Computed values

formula & system & method & remark & perpendicular height above the outermost heavy atom of the adsorbate-free substrate [Å] \\
\hline
hydroxylated α-Al2O3(0001) slab carrying 15.3 bridging OH groups per square nanometer of surface & N atom (in a molecule with no bond to the surface; bonded to 2 C and Ta; N-C 1.45 Å, N-Ta 1.98 Å) of intact adsorbed Ta(NMe2)5, coverage 0.73 per nm² & r²SCAN+rVV10 & - & 6.6 \\
bare Pd(111) & C atom (bonded to O and 2 C, and to Pd of the surface; C-O 1.35 Å, C-C 1.43 to 1.52 Å, C-surface Pd 2.16 Å) of intact adsorbed hexafluoroacetylacetone (enol), coverage 0.95 per nm² & r²SCAN+rVV10 & - & 2.3 \\
hydroxylated anatase TiO2(001) slab with 4.7 terminally bound OH per nm² of surface & F atom (bonded to Mo, and to Ti of the surface; F-Mo 2.06 Å, F-surface Ti 2.07 Å) of intact adsorbed MoF6, coverage 0.78 per nm² & r²SCAN+rVV10 & the real surface's full reconstruction is left out; at best metastable, as a reacted form is lower & 0.4 \\
α-cristobalite SiO2(101) surface with 4.9 single silanol groups per nm² & C atom (in C5O5W; bonded to O and W; C-O 1.15 Å, C-W 1.96 Å) of the adsorbed product of the step W(CO)6 → W(CO)5* + CO, coverage 0.61 per nm² & r²SCAN+rVV10 & the product may have lower forms & 3.8 \\
Si0.5Ge0.5(100) slab with one Si-bound OH and one Ge-bound H per dimer, alternating between the two sides of the row & F atom (in C4F6; bonded to C; F-C 1.39 Å; one of 3 alike) of reacted hexafluorobutadiene (inserted into a surface Ge-Si bond), coverage 0.82 per nm² & r²SCAN+rVV10 & one random arrangement of the alloy; other products may be lower & 0.3 \\
bare (100) face of MgO & O atom (bonded to C; O-C 1.14 Å; one of 2 alike) of intact adsorbed Mo(CO)6, coverage 0.71 per nm² & r²SCAN+rVV10 & a bond of the surface opens & 4.3 \\
bare monoclinic ZrO2(-111) & Cl atom (bonded to Ta; Cl-Ta 2.32 Å) of intact adsorbed TaCl5, coverage 0.75 per nm² & r²SCAN+rVV10 & - & 4.1 \\
amorphous Ta2O5 with 4.7 OH per nm² & Hf atom (in C7H12HfNO; bonded to N, O and 5 C, and to 2 O of the surface) of the adsorbed product of the step O-Hf(C5H5)(NMe2)2* + H2O → O-Hf(C5H5)(NMe2)(OH)* + HNMe2 (earlier: HfCp(NMe2)3 binds at O-H and loses NMe2 as HNMe2), coverage 0.79 per nm² & r²SCAN+rVV10 & one small patch, and a learned potential made the glass; the surface is metastable, as it has a lower form; the product may have lower forms & -1.0 \\
aminated monoclinic HfO2(001), with 3.8 bridging NH2 and 3.8 bridging OH per nm² & F atom (in C4F5; bonded to C; F-C 1.36 Å) of reacted hexafluorobutadiene (split into C4F5 (on O) and F (on Hf)), coverage 0.95 per nm² & r²SCAN+rVV10 & the surface is metastable, as it has a lower form; other products may be lower & 2.7 \\
amorphous InGaZnO4 with 6.9 OH per nm² & N atom (bonded to 2 C and Hf; N-C 1.45 Å, N-Hf 2.08 Å) of intact adsorbed Hf(NEtMe)4, coverage 0.43 per nm² & r²SCAN+rVV10 & one small patch, and a learned potential made the glass; the surface is metastable, as it has a lower form; at best metastable, as a reacted form is lower & 3.2 \\
clean β-Si3N4(0001) surface & N atom (in C8H19N2Si; bonded to C and Si, and to Si of the surface; N-C 1.53 Å, N-Si 1.84 Å, N-surface Si 1.77 Å) of reacted SiH2(NHtBu)2 (split into C8H19N2Si (on N and Si), H (on Si) and 2 × H (on N)), coverage 0.67 per nm² & r²SCAN+rVV10 & the surface is metastable, as it has a lower form; other products may be lower & 1.2 \\
bare NiAl(110) & Cl atom (bonded to W, and to Al of the surface; Cl-W 2.72 Å, Cl-surface Al 2.27 Å) of intact adsorbed WOCl4, coverage 1.08 per nm² & r²SCAN+rVV10 & partly dissociated, with a bond stretched by over 18% & 2.4 \\